Simulation summary

Calculations on a Zn atom (neighbours O at 1.95, 2.01 and 2.08 Å; H at 1.64 Å; nearest metal Zn at 3.01 Å; 1.64 Å from the defect) at interstitial H (charge -1; as H on metal; nearest metals Zn at 1.6 Å, Zn at 1.8 Å, In at 2.7 Å, Zn at 3.2 Å and Zn at 3.6 Å) in amorphous InGaZnO4 generated with a cooling rate of 270 K/ps with HSE06 ΔSCF on r2SCAN geometries (remark: not checked against measurements; a learned potential made the glass; the structure isn't a minimum in HSE06; usually not the lowest form at this charge; without the cell's charged background, about 0.2 eV higher per unit of positive charge) yield a Zn 2p binding energy relative to the average for zinc in the defect-free film of -0.11 eV.